Computed values

## η-MgZn2 (space group P63/mmc), r2SCAN structure
HSE06 results
Sharvin conductance per unit area through the (0001) plane: 0.428 ×10¹⁵ S/m²
Sharvin conductance per unit area through the (10-10) plane: 0.455 ×10¹⁵ S/m²
Sharvin conductance per unit area through the (11-20) plane: 0.464 ×10¹⁵ S/m²
Sharvin conductance per unit area through the (10-11) plane: 0.463 ×10¹⁵ S/m²

## wurtzite ZnO (space group No. 186), Pd substituting for Zn, net spin 2 μB at charge 0 and 1 μB at charge -1
HSE06 results
trap level Et − Ev (1-/0): 2.44 eV
trap depth Ec − Et (1-/0): 0.10 eV

## interstitial Ru atom in organosilicate glass (SiCOH) with 25% CH2 bridges, charge -1, Fermi level at mid-gap, mean over cells' lowest sites
DD-PBE0 on r2SCAN geometries results
remark: not checked against measurements; the glass is a bond-switching model
E_sol vs. isolated Ru atom: 0.94 eV

## Ta2AlC (space group P63/mmc), interstitial W
r²SCAN results
remark: not checked against measurements
impurity formation energy of W with μ_W = E_bulk(W): 3.18 eV

## gas-phase dissociative ionization e⁻ + MoO2Cl2(NMe3) → MoO2Cl(NMe3) + Cl⁺ + 2 e⁻
r2SCAN-D4//ωB97X-D3(BJ) results
remark: not checked against measurements
0 K thermochemical threshold energy: 16.58 eV

## gaseous AlCl2(OSiH3)
PBE0-D3(BJ) results
d_Al-Cl (central atom-ligand bond): 2.071 Å
d_Al-O (central atom-ligand bond): 1.659 Å
IAO atomic charge at the Al centre: 1.21 e
net atomic charge of the central aluminum atom by Bader partitioning: 2.46 e

## 4H-SiC (space group P63mc), Fe on C's site, 4H polytype, quasi-cubic (k) C site, neutral, Fe relaxed off the site, like an interstitial beside a vacancy, 1e20 defects/cm³
HSE06 (partly with r2SCAN force constants) + T-matrix and Boltzmann transport results
remark: the same calculation in r2SCAN missed its lab check; from a small supercell, whose images affect the defect strongly
mean phonon-defect scattering rate at 2 THz (force-constant perturbation only): 0.35 ns⁻¹
mean phonon-defect scattering rate at 3 THz (force-constant perturbation only): 2.2 ns⁻¹
mean phonon-defect scattering rate at 4 THz (force-constant perturbation only): 11 ns⁻¹
mean phonon-defect scattering rate at 6 THz (force-constant perturbation only): 130 ns⁻¹
mean phonon-defect scattering rate at 8 THz (force-constant perturbation only): 130 ns⁻¹
mean phonon-defect scattering rate at 12 THz (force-constant perturbation only): 140 ns⁻¹

## MoCl5 on Mo(110)
detailed balance with unit sticking on r2SCAN+rVV10//rev-vdW-DF2 results
remark: the same calculation in rev-vdW-DF2 missed its lab check on binding energies; some starts fell apart, so it may be short-lived
log10 k_des(200 °C) in s⁻¹: -55.1
log10 k_des(300 °C) in s⁻¹: -42.4
log10 k_des(400 °C) in s⁻¹: -33.4

## a-HfO2 (6.7 OH/nm²), dicarbonyl(cyclopentadienyl)(ethyl)ruthenium adsorbed, 1.19 nm² cell
rev-vdW-DF2//r2SCAN+rVV10 results
remark: not checked against measurements; one patch of a glass that a learned potential made
adsorption energy for molecular (undissociated) adsorption, negative if favourable: -0.86 eV

## regular Si-O bond near the interface of orthorhombic Hf0.5Zr0.5O2(100) on amorphous SiO2, 0.6 Å into the amorphous SiO2 from interface 1, total charge 0, reaction: among the atoms of Si-O + H2O, a step that breaks Hf-O, Hf-O and O-H and forms Hf-O and O-H
RPBE results
remark: one path at one site in one model; a more direct path may be much lower; not checked against measurements
TS energy referenced to the separated reactants, neutral site and gas-phase H2O: 1.51 eV

## gas-phase reaction cyclo[CH2CH2CH2CH2CH2] → cyclo[CH2CH2CH2CH2CH] + H
a collision-limit estimate on r2SCAN-D4//PBE0-D3(BJ) with Lindemann falloff results
remark: not checked against measurements
log10(k_max / s⁻¹) at 300 °C in 100 Pa N2, with k_max an upper bound on the rate constant: -16.3

## Al (space group Fm-3m), free-standing 1.47 nm diameter [110] nanowire, 30 atoms per repeat, 300 K, current along the wire
r²SCAN results
remark: not checked against measurements
ballistic conductance Gb with EF shifted by -0.2 eV: 29.4 G₀
ballistic conductance Gb with EF shifted by -0.1 eV: 23.8 G₀
ballistic conductance Gb with EF shifted by +0.1 eV: 21.8 G₀
ballistic conductance Gb with EF shifted by +0.2 eV: 24.8 G₀

## gas-phase reaction H2O + SiH(OSiH3)3 → H2 + Si(OH)(OSiH3)3, second reactant: a molecular model of a hydride; surface modeled: silica
transition-state theory with Eckart tunneling on PW6B95-D3(BJ)//ωB97X-D3(BJ) results
remark: not checked against measurements
log₁₀ of the second-order rate constant (cm³ molecule⁻¹ s⁻¹) in the infinite-pressure limit at 100 °C: -32.9
log₁₀ of the second-order rate constant (cm³ molecule⁻¹ s⁻¹) in the infinite-pressure limit at 200 °C: -28.9
log₁₀ of the second-order rate constant (cm³ molecule⁻¹ s⁻¹) in the infinite-pressure limit at 300 °C: -26.2
log₁₀ of the second-order rate constant (cm³ molecule⁻¹ s⁻¹) in the infinite-pressure limit at 400 °C: -24.3

## gas-phase dissociative ionization e⁻ + Zn(acac) → Zn⁺ + acac + 2 e⁻, acac: acetylacetonato
r2SCAN-D4//ωB97X-D3(BJ) results
remark: not checked against measurements
0 K thermochemical threshold energy: 11.29 eV

## TiN(111), with a full layer of O in the places of the next N, and H on one O in three, reaction OH* + H2 → H* + H2O, 0.93 nm² cell
rev-vdW-DF2//r2SCAN+rVV10 results
remark: r2SCAN+rVV10 missed its lab check on barriers
activation barrier from the adsorbed state: 2.62 eV
ETS relative to the separated reactants: 2.54 eV

## gas-phase reaction Si(CH3)3(OCH3) + SiF(OSiH3)3 → SiF(CH3)3 + Si(OCH3)(OSiH3)3, second reactant: a molecular model of a fluoride; surface modeled: silica
PBE0-D3(BJ)//ωB97X-D3(BJ) results
remark: not checked against measurements
enthalpy change from reactants to products at 298 K: -12.1 kJ mol⁻¹

## H2S adsorbed on the clean GaN(10-10) surface, coverage 1.01 per nm², reacted: split into SH (on Ga) and H (on N), 1 S-H bond opened
rev-vdW-DF2//r2SCAN+rVV10 results
remark: not checked against measurements
energy change on reactive adsorption of the gas-phase molecule (negative if exothermic): -2.54 eV

## amorphous In-Ga-Zn oxide (In:Ga:Zn = 3:2:1), O atom (bonded to 2 In and 1 Ga at 1.90 to 2.13 Å), defect-free, quenched sample 1
HSE06 on r2SCAN geometries results
remark: such values missed their lab check; a learned potential made the glass
C_Q(¹⁷O): 4.78 MHz

## HO2 adsorption complex on clean Cu(111), coverage 1.14 per nm², intact
RPBE results
remark: the same calculation in r2SCAN+rVV10 missed its lab check; at best metastable, as a reacted form is lower in r2SCAN+rVV10
adsorption energy (negative if bound): -1.14 eV

## interstitial H near the a-HfO2/a-SiO2 interface, 0.5 Å into the amorphous SiO2 from interface 2, bonded to 1 O at charge +1, bonded to 1 Si at charge -1
HSE06 results
remark: one site in one model; a metastable level; the H stays a proton, with its electrons on the stack's own atoms; this method missed its lab check
(0/-1) charge transition level above the VBM of amorphous HfO2: 2.55 eV
separation between the amorphous HfO2 conduction-band edge and the 0/-1 trap level, EC − Et: 3.01 eV
(0/-1) charge transition level above the VBM of amorphous SiO2: 3.02 eV
separation between the amorphous SiO2 conduction-band edge and the 0/-1 trap level, EC − Et: 4.45 eV

## a-SiO2 with 4.1 OH/nm², reaction O-H* + O-SiPh(OMe)2* → (O)2SiPh(OMe)* + MeOH (later ligand exchange; following O-H* + SiPh(OMe)3 → O-SiPh(OMe)2* + MeOH; the grafted Si is bonded to one O of the surface), 1.45 nm² cell
transition-state theory on r2SCAN+rVV10 results
remark: this method missed its lab check on barriers; a lower path may exist; may be largely strain; one patch of a glass that a learned potential made
log10(k/s⁻¹) at 100 °C: -10.6
log10(k/s⁻¹) at 200 °C: -5.8
log10(k/s⁻¹) at 300 °C: -2.7
log10(k/s⁻¹) at 400 °C: -0.5

## gas-phase dissociative electron attachment e⁻ + GeCl(OEt) → Ge(OEt)⁻ + Cl
CCSD(T)//ωB97X-D3(BJ) results
remark: not checked against measurements
0 K thermochemical threshold energy: 3.60 eV

## cubic perovskite SrTiO3, Ta substituting for Sr
r²SCAN results
QTAIM charge of the Ta atom with the defect in the +3 charge state: 3.00 e

## ionizing electron–CF3CH2CHF2 collision yielding a rearranged CHF2CH2 cation, neutral CF3 and 2 free electrons in the gas phase, parent molecule: 1,1,1,3,3-pentafluoropropane
PBE0-D3(BJ)//ωB97X-D3(BJ) results
0 K thermochemical threshold energy: 11.61 eV